We ran GW (G₀W₀@r²SCAN) on indium sulfide (In₂S₃) (R-3c) and found that its theoretical largest energy gap near the Fermi level is 1.244 eV and its theoretical HOMO-LUMO gap is 1.244 eV. Experiment gives In2S3 (β, I41/amd) a band gap of 2.0 eV (direct).

When SbSeO (C2) is calculated with rVV10, the lowest Γ-point phonon frequency excluding acoustic modes (imaginary reported as negative) is 59.36 cm⁻¹.

When a (001) slab of Ti₂In intermetallic (Cmcm) (12.0 Å film) is calculated with HSEsol, the DOS near E_F (about ±0.2 eV) is 0.887 states/eV per atom.

When plutonium bromide (PuBr₃) (Cmcm) is calculated with rVV10 (remark: doubtful), the DOS near E_F (about ±0.4 eV) is 1.224 states/eV per atom and the spin polarization P close to the Fermi level is 100 %.